{"compound": "monoclinic hafnium oxide", "space_group": "#14", "system": "chromium replacing hafnium, net spin 2 μB at charge 0 and 3 μB at charge -1", "method": "HISS", "remark": "such values missed their lab check", "emission width at 0 K (electron capture at charge 0) [eV]": 0.66}
{"compound": "β-Si3N4", "space_group": "P63/m", "system": "Si on N's site next to a vacancy of N, on the N site with 3 Si neighbours at a mean 1.73 Å and the N site with 3 Si neighbours at a mean 1.74 Å, net spin 0 μB at charge 0 and 1 μB at charge -1, in a metastable form at charge -1", "method": "HSE", "remark": "one charge is never the lowest (negative U); such values missed their lab check", "emission width at 0 K (electron capture at charge 0) [eV]": 0.51, "emission width at 0 K (hole capture at charge -1) [eV]": 0.52}